With r2SCAN+D3(BJ), we obtain for TiZrSSe$_3$ in Pm an avg. distance from Ti to its 6 NNs of 2.551 Å.